Calculated properties

We ran rev-vdW-DF2 on the band of the bend of GeH bonded to two Si (mixed with the bend of H bonded to Ge and Si; the higher in wavenumber of 2 such; one mode per cell) at the reacting site after the step Cl* + H* → HCl(g) (with both atoms from the first of two neighbouring top atoms that aren't dimerised (SiH-Cl and GeH-H); each site atom also has an outer H) on Si (001) (2×1 phase, H-capped elsewhere) (computational cell 2.4 nm² in area) (remark: not checked against measurements; the product may have lower forms) and found that its absolute IR intensity A per cell (E-field perpendicular to the surface) is 0.0 km/mol.
When the band of the skeletal bend at Mo bonded to three N and O (mixed with the skeletal bend at C bonded to three C and N; the lower in wavenumber of 2 such; 2 modes per cell) at the reacting site after the step O-H* + Mo(NtBu)2(NMe2)2 → O-Mo(NtBu)2(NMe2)* + HNMe2 on low-cristobalite SiO₂(101) (single-silanol coverage: 4.9 nm⁻²) (computational cell 1.6 nm² in area) is calculated with rev-vdW-DF2 (remark: not checked against measurements; the product may have lower forms; less sure, as it couples to atoms that were held), the absolute IR intensity A per cell (E-field perpendicular to the surface) is 11 km/mol.